Computed values

compound & symmetry & functional & remark & energy relative to the composition-weighted average of ZnN and GaN in their F-43m forms [meV per atom] \\
\hline
ZnGaN$_2$ & P-4m2, #115 & BEEF-vdW & doubtful: the cell and its end members may not have kept one structure & 5.760 \\